Calculated properties

an O vacancy near the interface of amorphous HfO2 on amorphous In2O3 (5.4 Å into the amorphous HfO2 from interface 1, at a site bonded to 2 Hf, Fermi level at the VBM of amorphous In2O3, against O2 molecules) was studied in HISS (remark: one site in one model; a nearby site is lower; a lower state of another sort isn't counted; not converged with the cell's size; a lower structure may be missing; not checked against measurements), where its formation energy (charge +2) equals -1.29 eV.
Within harmonic transition-state theory on RPBE//rev-vdW-DF2, the elementary step CH3CH2OH* ⟶ CH2CH2OH* + H* on a Ru(0001) surface precovered with 1,5-cyclooctadiene at 1.3 nm⁻² (1.59 nm² cell, cod: 1,5-cyclooctadiene) (remark: any barrier to entering the layer is left out) is found to have a log10 of the reaction probability per collision from the gas (300 °C, if the layer doesn't block it) of -13.3.
Au on Si's site next to interstitial Mn in diamond cubic Si in Fd-3m (charge -1, spin 5/2, about C3v symmetry, nucleus: Si with 4 Si at 2.32 to 2.44 Å and 1 Mn at 2.50 Å, 2.5 Å from the atom with the most spin, mean of 3 alike) was studied in HSE06 (remark: sensitive to the k-mesh; the isotropic part lacks core polarization), where its isotropic ²⁹Si hyperfine coupling a equals 3.41 MHz and its axial ²⁹Si hyperfine coupling b (A∥ = a + 2b) equals 1.01 MHz.
one Cl atom replacing one O atom in a-InGaZnO4 at a reduced density of 5.53 g/cm³ (O site with Ga–O = 1.85 Å, Zn–O = 1.93 Å and In–O = 2.14 Å before defect formation) was studied in r2SCAN (remark: a learned potential made the glass; not checked against measurements; one site in one model; one of its charges may have a lower form; the ion has left its site, so it's more like an interstitial near a neutral vacancy; includes a lasting rearrangement of the glass), where its transition level below conduction band (+1/-1) equals -0.58 eV.